Simulation summary

Task: estimate the r²SCAN result for the Ta_Mo-N_i pair in molybdenum (space group Im-3m) (separated by 3.55 Å, 2 host atoms adjacent to both, 6 Mo around N, 108-site supercell).
Answer: change in the relaxation volume on pairing 0.0 Å³, largest displacement of a host atom 0.36 Å, Bader charge of Ta 0.61 e, shortest Ta-Mo distance 2.75 Å, displacement of Ta off the lattice site 0.02 Å and Bader charge of N -1.51 e

Q: What does r²SCAN give for the Ag-P pair (Ag on Cu's site and P on Cu's site) in Cu (space group Fm-3m) (108-site supercell, 4.38 Å apart, on lattice sites 4.37 Å apart, sharing 2 host neighbours)?
A: The change in the relaxation volume on pairing is -0.2 Å³, the largest displacement of a host atom is 0.07 Å, the Bader charge of Ag is -0.17 e, the shortest Ag-Cu distance is 2.59 Å, the displacement of Ag off the lattice site is 0.00 Å and the Bader charge of P is -0.57 e.